Simulation summary

r2SCAN+rVV10 gives an m-ZrO2 (111) slab in vacuum (P21/c, 3 cation layers) (no adsorbates) (remark: not checked against measurements) a specific surface energy (mean of both faces) of 1.54 J/m^2, a ΔE vs. bulk monoclinic (P21/c) of 791.5 meV per cation and a vacuum-level difference ΔE_vac between the two sides (absolute value) of 0.00 eV.